First-principles data

[r²SCAN] clean AlN(10-10) surface, recoil ejection of Al from the surface, θ = 50° from the outward normal, φ random over open azimuths, Al with 3 Al-N surface bonds sitting 0.21 Å beneath the highest atom, 0.93 nm² cell, T = 0 K: pre-kick mean Al-N bond length to the surface = 1.81 Å, initial Bader charge of the Al recoil atom = 2.32 e, mean Bader charge ⟨q_N⟩ of its bonding partners before the recoil = -2.37 e
[PBEsol ΔSCF on HSE06 geometries] SiO2/4H-SiC(11-20), Si atom (bonded to 2 O at 1.64 to 1.66 Å, 1 C at 1.97 Å and 1 Si at 2.52 Å; 1.3 Å from the defect's centre; 0.8 Å into the amorphous SiO2 from the interface) at an O vacancy with added H (charge -1; 0.8 Å into the amorphous SiO2 from the interface) in a stack (remark: atoms' shifts narrowly missed their lab check; one small model of the interface; its carriers may lie in a trap of the stack's own; the passivant doesn't stay bonded at the defect; the frozen core made Si's shifts 12% too large in test molecules; includes this model's interface dipole): Si 2p XPS peak shift toward higher binding energy relative to the mean line inside defect-free 4H-SiC = 0.23 eV, Si 2p binding energy shift due to initial-state effects, relative to the line averaged over the 4H-SiC interior before the defect is introduced = -0.10 eV, final-state (FS) part of the silicon 2p photoemission line shift from the interior average of the 4H-SiC in the absence of the defect = 0.33 eV
[PBEsol on HSE06 geometries] hexagonal GaN, Ga-site Cd complexed with Ga-site Al (Cd_{Ga}–Al_{Ga}), charge 0, spin 1/2, about Cs symmetry, nucleus: Ga with 4 N at 1.94 to 1.95 Å, 1.95 Å from the atom with the most spin: e²qQ/h for ⁶⁹Ga = 8.06 MHz, net spin within the atom's Voronoi cell = 0.000 electrons
[ωB97M-V//ωB97X-D3(BJ)] the gas-phase dissociation Ta(CH2SiMe3)Cl4⁺ → TaCl4⁺ + CH2SiMe3 (remark: not checked against measurements; the ion is at best metastable): energy change on dissociation at 0 K = 0.68 eV
[transition-state theory with Eckart tunneling on ωB97M-V//ωB97X-D3(BJ)] gas-phase protolysis InCp + PH3 → In(PH2) + CpH (remark: this method missed its lab check on rates): log10 per-collision reaction probability (HPL, 100 °C) = -23.5, log10 per-collision reaction probability (HPL, 200 °C) = -19.4, log10 per-collision reaction probability (HPL, 300 °C) = -16.6, log10 per-collision reaction probability (HPL, 400 °C) = -14.7
[r²SCAN] TaN (P-62m), Rh migration by the vacancy mechanism, on Ta's site, paired with a vacancy of Ta: Bader charge on Rh at the saddle point = -0.12 e, local magnetic moment on Rh in the transition state = 0.01 μ_B, relaxation volume at the saddle point = 5.2 Å^3, closest Rh-N contact in the saddle-point configuration = 2.05 Å, closest Rh-Ta contact in the saddle-point configuration = 2.48 Å
[HSE06] monoclinic HfO2, interstitial H complexed with a vacancy on the O sublattice (H_{i}–V_{O}), oxygen site having 3 hafnium neighbours, mean distance 2.08 Å, excess of spin-up over spin-down worth 1 μB at charge +2 and 0 μB at charge +1, charge +1 relaxed to a metastable form (remark: one charge is never the lowest (negative U); the pair isn't bound at some charges; such energies were too low in their lab check): vertical PL energy, conduction band electron captured by the defect at q = +2 = 0.73 eV, E_abs for electron photoemission to the conduction band from q = +1 (vertical) = 2.81 eV
[r2SCAN+rVV10] 4-atom Re cluster on bare CoSi2(111), ending in a Si-Co-Si trilayer, most stable structure located, not reacted with the substrate (remark: this method missed its lab check; a much lower form counts as reacted only by a slightly stretched bond; rests on an intact structure that is metastable against reacting with the surface): average adatom–adatom binding energy per atom of the cluster, isolated-adatom reference (positive = attractive) = -0.77 eV, detachment energy of one atom to an isolated adatom = 0.25 eV, energy per atom relative to the bulk metal = 1.25 eV, cohesive energy per atom of the adsorbed cluster, including its bonding to the surface, vs. free atoms (positive = bound) = 6.71 eV, ΔE of fission into supported clusters of size 2 and 2 = 4.53 eV